Calculated properties

[r2SCAN+rVV10] Au4PdCs6H18 [I-42m]: formation energy per atom = -0.3 eV per atom